DFT results

Compound & Space group & Functional & R(450 nm) [%] & R(550 nm) [%] & R(633 nm) [%] & R(650 nm) [%] \\
\hline
Mn$_{3}$Fe & No. 47 & DFT (r2SCAN) & 52 & 52 & 54 & 55 \\
Ba$_{4}$AgZr$_{3}$O$_{12}$ & No. 229 & DFT (r2SCAN) & 12 & 7 & 14 & 16 \\
Ti$_{6}$GaSb$_{2}$ & No. 189 & DFT (r2SCAN) & 51 & 44 & 50 & 52 \\
ScPt$_{2}$Zn$_{2}$ & No. 11 & DFT (r2SCAN) & 46 & 52 & 55 & 56 \\
VCoRuAl & No. 216 & DFT (r2SCAN) & 62 & 62 & 55 & 54 \\
Mg14InBi & P-6m2 & DFT (r2SCAN) & 86 & 86 & 85 & 85 \\
KCuPaS$_{4}$ & No. 11 & DFT (r2SCAN) & 27 & 39 & 37 & 36 \\
Sc$_{3}$Pd$_{12}$Bi & No. 123 & DFT (r2SCAN) & 65 & 58 & 52 & 51 \\
Sc$_{4}$Ir$_{2}$Pt & No. 166 & DFT (r2SCAN) & 41 & 59 & 59 & 58 \\
YAgIn$_{6}$ & No. 65 & DFT (r2SCAN) & 75 & 77 & 78 & 79 \\
W$_{3}$Ga & No. 223 & DFT (r2SCAN) & 55 & 57 & 58 & 59 \\
Zr$_{2}$Pd$_{9}$Te & No. 123 & DFT (r2SCAN) & 60 & 60 & 56 & 55 \\
Sr$_{2}$Ag$_{4}$ZnIn$_{3}$ & No. 115 & DFT (r2SCAN) & 68 & 77 & 76 & 77 \\
Sc$_{6}$ZnGa$_{5}$ & No. 65 & DFT (r2SCAN) & 54 & 58 & 59 & 59 \\
HfNi$_{6}$Ge$_{4}$ & No. 187 & DFT (r2SCAN) & 45 & 51 & 52 & 52 \\
Ca$_{3}$Mg$_{2}$Ag$_{3}$ & No. 193 & DFT (r2SCAN) & 66 & 73 & 77 & 76 \\